Relaxed structures from a DFT study of Si on In's site near the interface of amorphous HfO2 on amorphous In3GaZn2O8

They can include metastable forms and reference structures, such as a clean host or a free molecule. Learned potentials proposed many of the starting structures, and made any amorphous part.

A periodic cell (Ga10Hf40In29O160SiZn20, charge +1), relaxed in r2SCAN:
260
Lattice="11 0 0 0 11 0 0 0 26.6804" pbc="T T T"
In 1.732 9.058 0.213
O 4.14 5.695 0.347
Si 9.52 1.357 0.373
O 4.521 0.096 0.572
O 3.534 8.24 0.736
O 1.164 1.923 0.829
Ga 0.568 3.715 0.836
O 10.485 5.295 0.914
O 0.471 7.599 1.056
Zn 4.888 1.873 1.194
O 6.965 5.258 1.396
Zn 6.92 7.307 1.381
O 7.486 9.826 1.391
O 8.851 7.338 1.573
In 9.642 9.41 1.706
O 9.456 0.702 1.893
In 4.918 9.52 1.9
O 0.78 10.037 1.879
In 3.77 6.522 2.146
Zn 7.337 0.539 2.26
In 8.83 5.247 2.35
Ga 0.671 6.219 2.3
In 1.848 0.835 2.357
O 6.51 2.3 2.438
Zn 5.825 4.077 2.387
O 1.383 4.395 2.437
O 3.561 2.085 2.662
O 5.462 7.612 2.767
O 9.366 3.337 2.976
O 3.147 10.244 3.087
O 2.089 7.034 3.207
O 4.545 4.982 3.466
O 5.854 10.7 3.464
Zn 3.041 3.686 3.585
O 10.472 6.048 3.704
In 1.541 8.978 3.655
O 10.188 9.23 3.817
Zn 4.299 0.716 3.93
Zn 7.855 2.57 3.906
O 0.717 1.507 4.093
In 0.037 3.813 4.166
O 7.867 5.667 4.265
In 10.095 0.26 4.487
O 8.12 0.711 4.702
In 5.806 6.573 4.692
In 9.213 7.478 4.671
O 7.258 8.117 4.942
O 1.916 3.795 5.178
In 6.667 9.996 5.284
O 3.567 1.419 5.498
O 7.111 3.116 5.642
O 3.879 6.94 5.66
O 1.819 9.087 5.685
O 9.823 3.811 5.801
Ga 8.085 4.716 5.909
In 1.62 1.603 6.195
O 4.745 9.79 6.285
O 10.858 0.238 6.44
In 2.686 5.354 6.395
O 6.284 5.48 6.399
O 9.895 8.081 6.535
Ga 3.393 8.507 6.513
Ga 4.262 0.469 6.945
In 7.691 1.491 6.882
Zn 5.524 3.598 6.931
Zn 0.371 9.293 6.945
O 7.542 10.44 7.12
O 5.623 1.603 7.404
O 8.76 5.453 7.507
O 1.017 5.681 7.51
O 3.846 4.227 7.607
In 10.582 4.134 7.769
O 2.706 0.423 7.874
Ga 9.141 7.205 7.934
O 0.873 2.423 7.984
O 9.093 2.361 8.086
Zn 6.449 6.079 8.21
O 2.9 8.165 8.259
In 10.409 0.678 8.536
O 7.517 7.681 8.722
O 6.367 4.093 8.831
O 0.527 9.832 8.823
Zn 1.482 6.838 9.022
In 7.061 9.8 9.065
O 10.392 7.096 9.29
Zn 5.456 1.381 9.432
Zn 2.168 2.02 9.381
In 2.672 9.885 9.485
O 4.981 10.444 9.535
In 4.364 4.504 9.649
O 7.311 1.17 9.714
O 9.1 10.082 9.695
In 8.038 3.36 9.77
O 10.043 4.298 9.832
O 5.313 6.462 9.835
O 4.024 2.481 9.922
O 2.67 5.715 10.248
Ga 10.523 8.865 10.244
O 10.47 1.26 10.509
O 2.333 0.511 10.733
O 1.33 8.086 10.693
Ga 9.79 5.972 10.795
In 7.028 7.146 11.004
In 3.796 7.254 11.103
O 6.665 9.178 11.142
O 1.673 3.016 11.21
O 8 5.316 11.173
In 8.592 0.578 11.257
O 9.16 7.721 11.347
Ga 5.162 10.186 11.535
In 10.623 3.078 11.62
O 3.562 9.215 11.553
Zn 0.794 0.418 11.849
O 8.509 2.72 11.766
In 3.573 1.96 11.958
O 4.078 4.132 12.079
In 2.042 4.848 12.116
O 10.81 9.738 12.077
O 5.441 0.928 12.232
O 10.876 5.295 12.18
O 5.412 6.817 12.546
In 1.34 8.375 12.784
Zn 8.038 4.252 12.887
O 10.803 1.52 13.143
In 9.143 8.832 13.129
O 8.097 10.738 13.053
O 2.603 6.639 13.187
Ga 5.004 5.155 13.264
O 2.588 1.003 13.561
O 5.199 9.88 13.667
O 6.393 4.112 13.797
O 10.716 7.537 13.885
O 1.208 3.949 13.952
Zn 5.875 8.088 14.004
O 7.727 7.737 14.09
Hf 6.358 0.432 14.219
Zn 3.372 10.381 14.334
O 9.188 4.616 14.4
Hf 10.962 5.616 14.383
Zn 9.756 0.716 14.667
Hf 1.156 2.047 14.678
O 2.23 8.786 14.682
O 4.306 5.311 14.993
O 5.178 1.929 15.081
Hf 3.136 7.006 15.348
O 8.066 0.422 15.412
O 0.462 10.948 15.374
O 10.402 2.424 15.647
Zn 8.266 6.716 15.574
O 4.889 7.991 15.681
Hf 5.793 3.892 15.761
O 1.48 5.929 15.834
O 2.445 2.366 16.211
O 5.841 10.758 16.179
O 9.986 5.962 16.261
O 3.096 10.708 16.297
O 7.456 2.797 16.369
Hf 9.228 3.866 16.408
O 6.929 5.444 16.383
Hf 1.337 9.742 16.659
Hf 4.314 1.198 16.833
O 7.62 7.935 17.063
Hf 5.801 8.94 17.222
Hf 7.763 0.907 17.324
O 4.626 3.405 17.343
O 2.506 7.826 17.301
O 10.793 8.283 17.376
O 0.12 4.095 17.569
Hf 0.637 6.415 17.655
O 9.461 10.662 17.659
Hf 1.991 3.293 17.896
O 9.219 2.057 18.241
O 8.61 4.629 18.199
O 5.892 1.258 18.293
Hf 9.026 8.789 18.331
Hf 7.054 5.993 18.355
O 5.289 7.363 18.431
O 4.489 9.884 18.548
O 1.264 10.663 18.477
O 7.214 10.031 18.554
O 3.321 1.86 18.675
O 2.175 5.143 18.724
O 0.854 2.136 19.127
Hf 10.457 0.538 19.23
Hf 3.577 8.128 19.338
Hf 5.188 2.968 19.414
Hf 10.039 3.638 19.41
O 5.978 4.773 19.381
O 10.665 5.819 19.489
O 8.344 7.15 19.485
O 1.452 7.668 19.714
O 9.983 9.45 20.006
Hf 2.451 0.666 20.111
Hf 5.895 10.728 20.062
O 6.782 2.303 20.439
Hf 1.506 5.722 20.627
O 4.449 1.018 20.745
O 9.778 1.901 20.697
O 8.651 4.445 20.683
O 3.594 6.577 20.664
O 2.693 9.677 20.713
O 5.091 9.054 20.932
O 0.597 0.149 21.013
O 4.247 3.637 21.13
O 0.392 3.975 21.1
Hf 9.295 6.263 21.107
Hf 0.705 9.026 21.153
O 7.306 10.617 21.458
O 2.207 1.922 21.759
Hf 7.455 3.376 21.904
O 0.095 6.916 21.869
Hf 0.195 2.104 22.149
O 8.011 7.489 22.082
Hf 4.372 5.449 22.192
O 6.382 5.064 22.41
O 2.248 5.523 22.512
Hf 4.057 2.135 22.646
Hf 3.91 9.063 22.584
Hf 8.211 9.404 22.631
O 1.962 8.484 22.804
O 10.23 9.301 22.759
O 8.854 5.244 23.046
O 4.061 0.023 23.129
O 6.112 2.192 23.133
O 8.856 2.477 23.168
O 4.863 7.259 23.211
O 4.031 4.011 23.644
O 0.536 0.646 23.694
Hf 7.229 6.444 23.778
Hf 1.299 6.761 23.776
O 0.222 3.099 24.01
O 8.615 10.741 24.229
O 7.282 8.502 24.262
Hf 7.474 1.569 24.476
Hf 9.556 4.165 24.569
Hf 10.649 10.111 24.583
O 3.175 1.89 24.74
O 3.916 9.077 24.767
O 10.902 5.77 24.87
O 2.822 6.303 24.978
O 6.098 0.094 25.052
O 5.77 5.782 25.087
Hf 4.01 0.026 25.227
O 7.739 3.441 25.202
O 0.545 8.29 25.174
Hf 1.196 1.79 25.386
O 8.432 6.086 25.464
Hf 3.616 4.278 25.588
Hf 4.508 7.307 25.587
O 1.991 10.777 25.756
Hf 7.371 9.765 25.954
O 10.535 0.498 26.102
O 1.764 3.809 26.066
O 9.357 9.04 26.19
Zn 6.613 4.494 26.325
Hf 10.053 7.001 26.3
O 8.026 1.01 26.472
O 9.979 2.894 26.622
O 5.041 3.228 26.565
O 6.05 8.316 26.621

A periodic cell (Ga10Hf40In29O160SiZn20, charge +1), relaxed in r2SCAN:
260
Lattice="11 0 0 0 11 0 0 0 26.6804" pbc="T T T"
O 4.343 5.731 0.3
In 1.736 9.232 0.274
Si 9.684 1.236 0.422
O 5.09 10.992 0.503
O 10.348 5.231 0.692
O 3.491 8.258 0.72
Ga 0.731 4.025 0.866
Zn 5.08 1.848 1.103
O 0.351 7.762 1.116
O 6.999 5.222 1.397
Zn 6.881 7.256 1.388
O 7.585 9.82 1.431
O 8.82 7.311 1.519
In 9.678 9.357 1.735
O 9.518 0.659 1.944
O 1.913 5.221 1.865
O 0.78 10.165 1.943
In 4.882 9.511 1.963
In 3.685 6.514 2.096
In 1.863 0.975 2.16
O 0.981 2.845 2.248
In 8.897 5.218 2.311
Zn 7.361 0.487 2.362
O 3.652 2.14 2.447
O 6.523 2.277 2.442
Zn 5.885 4.086 2.464
Ga 0.795 6.567 2.478
O 5.425 7.606 2.739
O 9.26 3.293 2.962
O 3.185 10.429 2.974
Zn 2.904 3.797 3.182
O 2.185 7.418 3.324
O 4.562 5.014 3.438
O 5.832 10.707 3.513
O 10.503 6.006 3.618
O 10.193 9.149 3.837
In 1.602 9.307 3.779
Zn 4.313 0.88 3.86
Zn 7.814 2.552 3.935
In 0.016 3.444 4.096
O 7.902 5.629 4.245
O 0.77 1.165 4.273
In 10.015 0.125 4.564
O 8.072 0.671 4.696
In 5.77 6.549 4.662
In 9.211 7.395 4.656
O 1.899 3.99 4.808
O 7.257 8.078 4.903
In 6.643 9.939 5.296
O 3.535 1.339 5.508
O 7.09 3.08 5.663
O 3.868 6.919 5.699
O 9.828 3.695 5.753
O 1.87 9.297 5.819
Ga 8.106 4.668 5.879
In 1.587 1.161 6.279
In 2.648 5.266 6.251
O 6.31 5.469 6.364
O 4.778 9.713 6.351
O 9.911 7.955 6.529
O 10.684 0.056 6.551
Ga 3.396 8.465 6.569
Ga 4.298 0.417 6.93
In 7.678 1.451 6.9
Zn 5.513 3.578 6.892
Zn 0.329 9.167 7.02
O 7.54 10.396 7.126
O 5.621 1.573 7.413
O 3.834 4.211 7.531
O 8.792 5.349 7.489
O 1.038 5.56 7.487
In 10.602 4.015 7.725
O 2.764 0.314 7.913
O 0.871 2.271 7.943
Ga 9.144 7.095 7.932
O 9.085 2.324 8.097
Zn 6.401 6.058 8.171
O 2.884 8.097 8.304
In 10.33 0.593 8.589
O 7.528 7.612 8.716
O 6.349 4.069 8.81
O 0.528 9.772 8.878
Zn 1.479 6.738 8.989
In 7.056 9.74 9.063
O 10.413 7.04 9.277
Zn 5.443 1.341 9.435
Zn 2.14 1.969 9.384
In 2.662 9.823 9.527
In 4.333 4.465 9.576
O 4.997 10.398 9.562
O 7.304 1.15 9.71
O 9.081 10.035 9.716
In 8.028 3.348 9.756
O 10.056 4.247 9.816
O 5.294 6.43 9.808
O 4.003 2.447 9.903
O 2.662 5.65 10.24
Ga 10.526 8.802 10.263
O 10.444 1.213 10.539
O 2.324 0.471 10.75
O 1.341 8.004 10.723
Ga 9.804 5.921 10.78
In 7.017 7.092 10.984
In 3.768 7.218 11.06
O 1.657 2.973 11.206
O 8.006 5.277 11.156
O 6.676 9.124 11.155
In 8.551 0.556 11.27
O 9.173 7.672 11.33
Ga 5.173 10.142 11.545
In 10.609 3.043 11.616
O 3.567 9.172 11.568
O 8.492 2.697 11.767
Zn 0.778 0.385 11.861
In 3.569 1.927 11.949
O 4.062 4.082 12.094
In 2.038 4.805 12.115
O 10.81 9.696 12.08
O 5.445 0.898 12.23
O 10.872 5.254 12.182
O 5.383 6.784 12.521
In 1.339 8.342 12.797
Zn 8.045 4.232 12.888
In 9.13 8.794 13.107
O 8.085 10.703 13.065
O 10.801 1.5 13.159
O 2.57 6.593 13.219
Ga 4.99 5.125 13.252
O 2.598 0.987 13.573
O 5.203 9.858 13.67
O 6.4 4.115 13.798
O 10.704 7.513 13.89
O 1.215 3.925 13.959
Zn 5.862 8.052 13.978
O 7.713 7.691 14.059
Hf 6.352 0.423 14.216
Zn 3.376 10.36 14.335
O 9.197 4.599 14.404
Hf 10.975 5.596 14.38
Zn 9.758 0.705 14.68
Hf 1.162 2.028 14.682
O 2.229 8.773 14.689
O 4.311 5.3 14.991
O 5.185 1.937 15.082
Hf 3.133 6.985 15.344
O 8.059 0.443 15.412
O 0.464 10.937 15.385
Zn 8.276 6.709 15.558
O 10.413 2.417 15.667
O 4.888 7.978 15.669
Hf 5.799 3.902 15.759
O 1.487 5.905 15.849
O 2.449 2.365 16.217
O 5.83 10.765 16.176
O 9.992 5.961 16.257
O 3.1 10.713 16.298
O 7.462 2.812 16.382
Hf 9.24 3.864 16.412
O 6.929 5.457 16.38
Hf 1.349 9.742 16.668
Hf 4.312 1.213 16.827
O 7.626 7.952 17.035
Hf 5.8 8.94 17.197
Hf 7.763 0.928 17.324
O 4.623 3.421 17.34
O 2.506 7.824 17.305
O 10.796 8.293 17.37
O 0.123 4.107 17.581
Hf 0.639 6.424 17.651
O 9.466 10.694 17.653
Hf 1.998 3.312 17.893
O 8.618 4.646 18.201
O 5.892 1.278 18.299
O 9.22 2.078 18.255
Hf 7.064 6.012 18.342
Hf 9.026 8.818 18.306
O 5.298 7.382 18.431
O 4.485 9.888 18.536
O 7.208 10.043 18.523
O 1.264 10.678 18.489
O 3.324 1.881 18.676
O 2.178 5.159 18.734
O 0.866 2.154 19.137
Hf 10.458 0.563 19.233
Hf 3.587 8.14 19.34
Hf 5.183 3.003 19.415
Hf 10.04 3.668 19.416
O 5.977 4.803 19.362
O 10.681 5.844 19.498
O 8.355 7.186 19.461
O 1.469 7.699 19.722
O 9.992 9.481 19.983
Hf 5.872 10.74 20.022
Hf 2.45 0.696 20.109
O 6.786 2.386 20.442
Hf 1.517 5.758 20.637
O 4.459 1.049 20.741
O 9.793 1.939 20.706
O 8.679 4.51 20.688
O 3.601 6.586 20.664
O 2.7 9.714 20.719
O 5.087 9.076 20.943
O 0.593 0.185 21.033
O 4.253 3.689 21.142
O 0.42 3.988 21.113
Hf 9.302 6.339 21.097
Hf 0.698 9.056 21.141
O 7.319 10.69 21.368
O 2.227 1.936 21.767
Hf 7.441 3.471 21.894
O 0.11 6.964 21.861
O 7.998 7.573 22.05
Hf 0.223 2.156 22.133
Hf 4.37 5.492 22.216
O 6.386 5.186 22.37
O 2.247 5.595 22.538
Hf 3.892 9.154 22.586
Hf 8.145 9.489 22.601
Hf 4.088 2.162 22.651
O 10.178 9.297 22.731
O 1.938 8.581 22.817
O 8.859 5.338 23.029
O 4.181 0.058 23.147
O 6.161 2.338 23.18
O 8.885 2.609 23.16
O 4.745 7.359 23.267
O 4.019 4.05 23.656
O 0.575 0.606 23.786
Hf 7.231 6.564 23.763
Hf 1.357 6.859 23.798
O 0.286 3.155 23.997
O 7.185 8.63 24.217
O 8.627 10.859 24.152
Hf 7.554 1.685 24.504
Hf 9.619 4.285 24.515
O 3.146 1.847 24.595
Hf 10.509 10.079 24.559
O 10.928 5.894 24.833
O 3.773 9.214 24.873
O 6.168 0.223 24.953
O 5.775 5.819 24.997
O 2.802 6.299 25.052
O 0.62 8.447 25.242
Hf 4.133 0.134 25.276
Hf 1.172 1.781 25.347
O 7.966 3.492 25.372
O 8.422 6.2 25.398
Hf 3.712 4.306 25.614
Hf 4.498 7.368 25.58
Hf 7.285 9.845 26.032
O 9.252 9.045 26.085
O 10.767 0.282 26.254
O 1.965 3.525 26.257
Zn 6.651 4.58 26.291
Hf 10.016 7.046 26.322
O 8.21 0.999 26.439
O 5.159 3.149 26.376
O 2.347 0.298 26.505
O 10.469 2.618 26.622
O 6.064 8.304 26.608

A periodic cell (Ga10Hf40In29O160SiZn20, net moment 1 μB), relaxed in r2SCAN:
260
Lattice="11 0 0 0 11 0 0 0 26.6804" pbc="T T T"
In 1.76 9.032 0.206
O 4.165 5.631 0.325
Si 9.778 1.266 0.469
O 4.897 0.067 0.586
O 10.143 5.013 0.589
O 3.553 8.201 0.76
Ga 0.48 3.789 0.856
O 0.66 7.24 0.931
O 0.359 1.945 1.159
Zn 4.907 1.907 1.176
O 6.94 5.28 1.403
Zn 6.951 7.326 1.367
O 7.455 9.697 1.394
O 8.924 7.293 1.535
In 9.584 9.367 1.754
In 4.933 9.487 1.939
O 0.732 9.838 1.867
O 9.404 0.554 1.995
Zn 7.305 0.537 2.053
In 1.776 0.744 2.104
In 3.795 6.485 2.126
In 8.836 5.216 2.319
O 6.468 2.299 2.429
O 1.328 4.458 2.398
O 3.416 2.064 2.474
Zn 5.899 4.112 2.506
Ga 0.799 6.284 2.475
O 5.483 7.578 2.77
O 9.316 3.284 2.933
O 3.117 10.264 3.002
O 2.202 7.09 3.331
O 4.507 4.946 3.485
O 5.857 10.727 3.453
Zn 3.034 3.611 3.562
O 10.453 6.008 3.671
Zn 4.252 0.74 3.81
In 1.577 9.03 3.774
Zn 7.83 2.472 3.89
O 10.199 9.174 3.858
O 0.753 1.468 4.053
In 0.015 3.677 4.118
O 7.858 5.66 4.229
In 10.099 0.24 4.438
In 5.802 6.592 4.716
In 9.21 7.451 4.694
O 8.135 0.703 4.781
O 7.259 8.115 4.971
O 1.901 3.782 5.133
In 6.689 10.015 5.27
O 3.593 1.454 5.411
O 7.107 3.101 5.614
O 9.827 3.813 5.774
O 3.921 6.922 5.769
O 1.888 9.061 5.815
Ga 8.089 4.694 5.866
In 1.625 1.594 6.155
O 4.766 9.786 6.298
O 10.858 0.237 6.438
In 2.686 5.312 6.374
O 6.3 5.45 6.379
O 9.914 8.073 6.545
Ga 3.463 8.482 6.632
Ga 4.286 0.499 6.85
In 7.713 1.481 6.871
Zn 5.529 3.587 6.901
Zn 0.347 9.316 6.948
O 7.535 10.43 7.146
O 5.637 1.601 7.394
O 8.754 5.463 7.474
O 1.022 5.676 7.497
O 3.845 4.184 7.597
O 2.736 0.469 7.799
In 10.565 4.131 7.754
Ga 9.135 7.214 7.932
O 0.88 2.435 7.962
O 9.096 2.366 8.092
Zn 6.538 6.041 8.179
O 3.043 8.162 8.445
In 10.424 0.688 8.537
O 7.529 7.687 8.733
O 6.391 4.059 8.818
O 0.57 9.828 8.848
Zn 1.408 6.788 9.036
In 7.077 9.807 9.082
O 10.377 7.096 9.289
Zn 5.457 1.377 9.406
Zn 2.146 2.137 9.394
In 2.688 10.042 9.425
In 4.405 4.485 9.632
O 4.947 10.455 9.566
O 7.309 1.152 9.738
O 9.129 10.086 9.708
In 8.052 3.344 9.783
O 10.04 4.31 9.831
O 5.379 6.424 9.76
O 4.033 2.479 9.928
O 2.711 5.71 10.202
Ga 10.541 8.857 10.267
O 10.479 1.29 10.509
In 3.795 7.438 10.624
O 2.315 0.585 10.729
O 1.291 7.97 10.735
Ga 9.782 5.981 10.804
In 7.01 7.144 11.041
O 6.614 9.167 11.126
O 1.672 3.072 11.195
O 7.993 5.323 11.18
In 8.617 0.587 11.267
O 9.152 7.731 11.349
O 3.505 9.22 11.558
Ga 5.127 10.192 11.56
In 10.635 3.104 11.654
O 8.519 2.728 11.786
Zn 0.788 0.423 11.853
In 3.573 1.988 11.97
O 4.07 4.136 12.083
In 2.063 4.91 12.08
O 10.837 9.733 12.075
O 5.431 0.936 12.247
O 10.88 5.312 12.177
O 5.267 6.865 12.462
In 1.372 8.371 12.795
Zn 8.078 4.28 12.903
O 8.08 10.719 13.039
In 9.14 8.83 13.136
O 10.796 1.512 13.154
Ga 5.002 5.203 13.221
O 2.268 6.519 13.443
O 2.588 1.01 13.565
O 5.183 9.887 13.667
O 6.405 4.174 13.764
O 1.2 3.92 13.931
O 10.691 7.595 13.935
O 7.676 7.694 14.016
Zn 5.815 8.065 13.953
Hf 6.358 0.432 14.212
O 9.255 4.659 14.387
Hf 0.067 5.67 14.382
Zn 3.368 10.397 14.364
Zn 9.766 0.713 14.693
Hf 1.16 2.057 14.682
O 2.251 8.795 14.712
O 4.326 5.332 14.972
O 5.193 1.949 15.061
O 8.068 0.398 15.408
Hf 3.113 6.979 15.385
O 0.469 10.947 15.389
Zn 8.289 6.721 15.516
O 10.399 2.417 15.666
Hf 5.815 3.91 15.727
O 4.881 7.993 15.665
O 1.513 5.851 15.944
O 2.451 2.394 16.217
O 5.83 10.782 16.183
O 7.486 2.801 16.334
O 10.015 5.989 16.26
O 3.098 10.748 16.324
Hf 9.248 3.898 16.379
O 6.964 5.449 16.354
Hf 1.349 9.752 16.671
Hf 4.332 1.244 16.834
O 7.624 7.939 17.027
Hf 5.796 8.938 17.196
Hf 7.767 0.915 17.319
O 4.678 3.405 17.324
O 2.512 7.837 17.329
O 10.799 8.298 17.38
O 0.092 4.08 17.592
Hf 0.616 6.424 17.687
O 9.468 10.676 17.656
Hf 1.965 3.297 17.907
O 8.605 4.626 18.183
O 5.91 1.274 18.319
O 9.188 2.039 18.294
Hf 7.071 6.004 18.329
Hf 9.019 8.803 18.309
O 5.295 7.376 18.42
O 7.207 10.027 18.52
O 1.265 10.656 18.501
O 4.489 9.871 18.556
O 3.331 1.891 18.686
O 2.167 5.134 18.741
O 0.852 2.116 19.137
Hf 10.444 0.535 19.26
O 5.956 4.819 19.348
Hf 3.573 8.118 19.333
Hf 5.208 3.006 19.436
Hf 10.009 3.629 19.42
O 10.656 5.813 19.504
O 8.354 7.161 19.47
O 1.444 7.665 19.716
O 9.982 9.463 19.986
Hf 5.873 10.712 20.039
Hf 2.457 0.669 20.105
O 6.777 2.405 20.503
Hf 1.502 5.717 20.632
O 9.788 1.912 20.735
O 8.634 4.456 20.674
O 3.593 6.564 20.652
O 2.696 9.674 20.719
O 4.46 1.005 20.758
O 0.603 0.145 21.038
O 5.092 9.062 20.981
O 4.232 3.653 21.141
O 0.415 3.959 21.081
Hf 9.285 6.265 21.116
Hf 0.687 9.028 21.14
O 7.342 10.643 21.364
O 2.237 1.895 21.771
O 0.091 6.915 21.868
Hf 7.485 3.422 21.997
O 8 7.495 22.075
Hf 0.245 2.133 22.152
Hf 4.358 5.459 22.203
O 6.361 5.111 22.413
O 2.242 5.542 22.517
Hf 3.866 9.125 22.601
Hf 8.14 9.424 22.599
Hf 4.093 2.131 22.674
O 10.161 9.275 22.72
O 1.912 8.539 22.813
O 8.831 5.202 23.039
O 4.128 0.036 23.192
O 6.158 2.239 23.214
O 8.899 2.495 23.25
O 4.682 7.317 23.268
O 4.013 4.016 23.648
O 0.548 0.578 23.807
Hf 7.253 6.458 23.79
Hf 1.318 6.789 23.767
O 0.367 3.163 23.923
O 7.175 8.544 24.204
O 8.581 10.746 24.224
Hf 7.539 1.639 24.606
Hf 9.619 4.152 24.628
Hf 10.505 10.035 24.57
O 3.127 1.874 24.681
O 10.909 5.814 24.804
O 3.743 9.162 24.894
O 5.749 5.814 25.039
O 2.767 6.239 25.026
O 6.141 0.16 25.051
O 0.588 8.364 25.208
Hf 4.074 0.107 25.32
O 7.755 3.527 25.279
Hf 1.082 1.743 25.402
O 8.433 6.163 25.407
Hf 3.581 4.214 25.588
Hf 4.456 7.306 25.566
O 10.087 2.577 26.048
Hf 7.322 9.742 25.957
O 9.28 8.949 26.122
O 10.685 0.198 26.243
O 1.819 3.559 26.285
Zn 6.538 4.546 26.334
Hf 10.057 6.966 26.31
O 2.261 0.141 26.437
O 5.055 3.146 26.424
O 8.184 0.956 26.574
O 6.044 8.248 26.562
